First-principles data

r2SCAN meta-GGA gives BaBe2S3 in Cmcm, #63 a reflectivity at 58.4 nm (TDDFT) of 13.9 %, a reflectivity at 30.4 nm (TDDFT) of 0.44 %, a TD-DFT optical penetration depth δp at λ = 58.4 nm of 8.9 nm and a TD-DFT optical penetration depth δp at λ = 30.4 nm of 125.0 nm.

r2SCAN+rVV10 predicts that PbSnGe2Te4 in Cm, #8 has a shear modulus of 23 GPa and a tensile modulus of 57 GPa.

r2SCAN+rVV10 predicts that B3AsSe2 in P3m1, #156 has a net spin moment of 0.00 Bohr magnetons per atom.

r2SCAN meta-GGA predicts that Ca3AlN in Pm-3m, #221 has a bulk modulus of 54 GPa.